First-principles data

## wurtzite AlN (P6<sub>3</sub>mc), C-Hf pair (C<sub>N</sub>–Hf<sub>Al</sub>), charge -1, spin 1/2, about Cs symmetry, nucleus: Al with 4 N at 1.85 to 1.90 Å, 5.32 Å from the atom with the most spin, mean of 2 alike
r2SCAN on HSE06 geometries results
remark: the isotropic part lacks core polarization
a<sub>iso</sub>(²⁷Al): 26.0 MHz
²⁷Al dipolar hyperfine coupling b (A<sub>∥</sub> = a<sub>iso</sub> + 2b): 1.07 MHz